According to DFT (PBEsol), NiCu$_{9}$ [P$\bar{6}$m2, #187] (-2% uniaxial strain along [11-20]) has a density of states within about 0.2 eV of the Fermi level of 0.399 states/eV per atom, a largest spin moment on one atom of 0.032 μB and a uniaxial stress, positive in tension of -4.925 GPa.